DFT results

Crystal  Symmetry  System  Functional  Remark  Result
Fe<sub>4</sub>Co<sub>3</sub>PtNi<sub>2</sub>  Amm2, No. 38  neutral Pt vacancy, supercell of 50 atoms  DFT-r2SCAN  -  mean density of states in a window of roughly ±0.4 eV centred on E<sub>F</sub> 0.762 states/eV per atom; spin polarisation in the vicinity of the Fermi level -64.68 %; total spin magnetic moment of the cell 90.76 μB; maximum spin magnetic moment on a single atom 2.994 μB
Ag<sub>2</sub>CuGa<sub>2</sub>  I4mm, No. 107  -  DFT (LDA)  -  mean density of states in a window of roughly ±0.4 eV centred on E<sub>F</sub> 0.308 states/eV per atom
Pd<sub>2</sub>CuAl  I4/mmm, No. 139  Fe at the Pd position, x_Fe = 6.25%  HISS  -  mean density of states in a window of roughly ±0.4 eV centred on E<sub>F</sub> 0.218 states/eV per atom; spin polarisation in the vicinity of the Fermi level -7.57 %; total spin magnetic moment of the cell 2.559 μB; maximum spin magnetic moment on a single atom 2.885 μB
Pt<sub>2</sub>Si  I4/mmm, No. 139  Ag at the Si position, 1 in every 8 substituted  DFT-r2SCAN  -  mean density of states in a window of roughly ±0.4 eV centred on E<sub>F</sub> 0.264 states/eV per atom
ε-Fe  -  Ga on a lattice site, 1 in every 36 substituted  DFT-r2SCAN  -  mean density of states in a window of roughly ±0.4 eV centred on E<sub>F</sub> 0.947 states/eV per atom; spin polarisation in the vicinity of the Fermi level -69.36 %; total spin magnetic moment of the cell 97.25 μB; maximum spin magnetic moment on a single atom 2.918 μB
TiTaV<sub>2</sub>Ge<sub>2</sub>  P4mm, No. 99  -  MS-B86bl  -  mean density of states in a window of roughly ±0.4 eV centred on E<sub>F</sub> 0.483 states/eV per atom
Sc<sub>2</sub>Co<sub>3</sub>Ga  R-3m, No. 166  neutral O interstitial, supercell of 24 atoms  DFT-HSE06  -  mean density of states in a window of roughly ±0.4 eV centred on E<sub>F</sub> 0.363 states/eV per atom; spin polarisation in the vicinity of the Fermi level 5.91 %; total spin magnetic moment of the cell 15.27 μB; maximum spin magnetic moment on a single atom 1.872 μB
ordered Hf<sub>0.5</sub>Ti<sub>1.5</sub>Al  P-3m1, No. 164  -  DFT-PBEsol  -  mean density of states in a window of roughly ±0.4 eV centred on E<sub>F</sub> 0.999 states/eV per atom
V<sub>6</sub>RuPd  Pm-3, No. 200  neutral Ru vacancy, supercell of 32 atoms  DFT (LDA)  -  mean density of states in a window of roughly ±0.4 eV centred on E<sub>F</sub> 1.181 states/eV per atom
Ir<sub>2</sub>B<sub>3</sub>  P6<sub>3</sub>/mmc, No. 194  neutral B vacancy (6-fold site), supercell of 70 atoms  DFT-r2SCAN  -  mean density of states in a window of roughly ±0.4 eV centred on E<sub>F</sub> 0.219 states/eV per atom
Sr<sub>8</sub>Cu<sub>7</sub>Pd  Pmm2, No. 25  intermediate pair configuration  AM05  -  mean density of states in a window of roughly ±0.4 eV centred on E<sub>F</sub> 0.528 states/eV per atom
CuHfP<sub>2</sub>  P4/nmm, No. 129  Co at the Cu position, 1 in every 8 substituted  DFT-PBEsol  -  mean density of states in a window of roughly ±0.4 eV centred on E<sub>F</sub> 0.305 states/eV per atom
MgYPd<sub>5</sub>As<sub>2</sub>  P4/mmm, No. 123  -  DFT-PBEsol  -  mean density of states in a window of roughly ±0.4 eV centred on E<sub>F</sub> 0.324 states/eV per atom; G<sub>Hill</sub> 31.76 GPa; Young's modulus (Voigt–Reuss–Hill average) 88.29 GPa; C<sub>11</sub> 197.8 GPa; C<sub>12</sub> 64.75 GPa; C<sub>13</sub> 131.1 GPa
AuAg<sub>8</sub>In<sub>3</sub>  P3m1, No. 156  neutral In on the Ag site (site 3 of 8), supercell of 48 atoms  HSE12  doubtful  mean density of states in a window of roughly ±0.4 eV centred on E<sub>F</sub> 0.201 states/eV per atom
Nb2SC MAX phase  P63/mmc  -  DFT (LDA)  -  mean density of states in a window of roughly ±0.4 eV centred on E<sub>F</sub> 0.452 states/eV per atom
Zr3IrRh2Zn3  P31m  -  optB88-vdW  -  mean density of states in a window of roughly ±0.4 eV centred on E<sub>F</sub> 0.724 states/eV per atom
SrCaPdGa  C2, No. 5  Ge at the Ga position, 1 in every 7 substituted  r2SCAN+SOC  -  mean density of states in a window of roughly ±0.4 eV centred on E<sub>F</sub> 0.583 states/eV per atom
Zr<sub>3</sub>W<sub>3</sub>N<sub>4</sub>  C2, No. 5  neutral N vacancy (site 1 of 2), supercell of 30 atoms  DFT-PBEsol  -  mean density of states in a window of roughly ±0.4 eV centred on E<sub>F</sub> 0.439 states/eV per atom
AuCu<sub>5</sub>Sn<sub>4</sub>  P1, No. 1  neutral Cu vacancy (next to 2 Au, 3 Cu and 5 Sn), supercell of 30 atoms  DFT-PBEsol  -  mean density of states in a window of roughly ±0.4 eV centred on E<sub>F</sub> 0.338 states/eV per atom
SrPt5Sb  P-1  -  DFT-r2SCAN  -  mean density of states in a window of roughly ±0.4 eV centred on E<sub>F</sub> 0.605 states/eV per atom
Ba<sub>3</sub>ScFe<sub>2</sub>O<sub>9</sub>  P-3m1, No. 164  neutral O vacancy (next to 1 Fe), supercell of 30 atoms  DFT-r2SCAN  -  mean density of states in a window of roughly ±0.4 eV centred on E<sub>F</sub> 0.054 states/eV per atom; spin polarisation in the vicinity of the Fermi level 82.18 %; total spin magnetic moment of the cell 16 μB; maximum spin magnetic moment on a single atom 3.621 μB
Co5Se8  I-4m2  neutral H interstitial, 26-atom cell  DFT-PBEsol  -  mean density of states in a window of roughly ±0.4 eV centred on E<sub>F</sub> 0.562 states/eV per atom
Co4Pt5Ni4  P-1  Ga substituting for Co, 1 in 8  DFT-PBEsol  -  mean density of states in a window of roughly ±0.4 eV centred on E<sub>F</sub> 1.177 states/eV per atom; spin polarisation in the vicinity of the Fermi level -52.72 %; total spin magnetic moment of the cell 20.61 μB; maximum spin magnetic moment on a single atom 1.871 μB
La2Ni3P4  P-4m2  -  DFT-PBEsol  -  mean density of states in a window of roughly ±0.4 eV centred on E<sub>F</sub> 0.404 states/eV per atom
Sr<sub>2</sub>PdAg<sub>3</sub>Sb<sub>4</sub>  P-4m2, No. 115  neutral Ag on the Sb site (site 3 of 3), supercell of 40 atoms  DFT-HSE06  -  mean density of states in a window of roughly ±0.4 eV centred on E<sub>F</sub> 0.301 states/eV per atom
CuAl<sub>4</sub>  I4/mmm, No. 139  neutral H interstitial, supercell of 25 atoms  DFT-r2SCAN  doubtful: the k-mesh, or the interpolation on it, may be too coarse  mean density of states in a window of roughly ±0.4 eV centred on E<sub>F</sub> 0.291 states/eV per atom
δ-MoN  P63mc  Al substituting for Mo (site 1 of 2), 1 in 16  DFT-HSE06  -  mean density of states in a window of roughly ±0.4 eV centred on E<sub>F</sub> 0.300 states/eV per atom
TaV<sub>2</sub>Ga  P4/mmm, No. 123  Sn at the Ga position, x_Sn = 25%  DFT-PBEsol  -  mean density of states in a window of roughly ±0.4 eV centred on E<sub>F</sub> 0.873 states/eV per atom
W<sub>3</sub>VS<sub>7</sub>Te  P1, No. 1  Sb at the W position (next to 6 S), 1 in every 6 substituted  BEEF-vdW  -  mean density of states in a window of roughly ±0.4 eV centred on E<sub>F</sub> 0.296 states/eV per atom
Zr<sub>3</sub>Nb<sub>2</sub>MoN<sub>6</sub>  P-6m2, No. 187  -  SG4  -  mean density of states in a window of roughly ±0.4 eV centred on E<sub>F</sub> 0.441 states/eV per atom
ScPd5As  P4/mmm  Al substituting for As, 1 in 4  DFT (LDA)  -  mean density of states in a window of roughly ±0.4 eV centred on E<sub>F</sub> 0.203 states/eV per atom
HfZr<sub>2</sub>NbS<sub>8</sub>  C2/m, No. 12  -  r2SCAN+D3(BJ)  -  mean density of states in a window of roughly ±0.4 eV centred on E<sub>F</sub> 0.319 states/eV per atom